First-principles data

CH₂ on CH₃-precovered Ru(0001) (6.9 CH₃/nm²), periodic surface cell of 1.02 square nanometres
functional: r²SCAN+rVV10//rev-vdW-DF2
remark: the same calculation in rev-vdW-DF2 missed its lab check on clean surfaces
energy of formation from CH₄(g) and H₂(g): 1.07 eV
shift in adsorption energy vs. the clean surface (positive if weaker): 0.70 eV